Calculated properties

When rhombohedral Hg₂Ga₂Se₃Te (R3m, rhombohedral) (in the In₂Ga₂Se₃Te lattice) is calculated with r2SCAN+D3(BJ), the near-Fermi-level density of states (DOS, window half-width ≈ 0.2 eV) is 0.340 states/eV per atom.
We ran WC on monoclinic Ga₃AlPBiAs₂ (Pm, monoclinic) and found that its near-Fermi-level density of states (DOS, window half-width ≈ 0.4 eV) is 0.036 states/eV per atom.